Computed values

Calculations on Gd1 Ir1 O6 Sr2 [No. 14] with r2SCAN yield a net magnetization of 0.50 μB/atom. Calculations on Bi1 Co1 O5 Zn1 [No. 14] with r²SCAN+U yield a net magnetization of 0.00 μB/atom.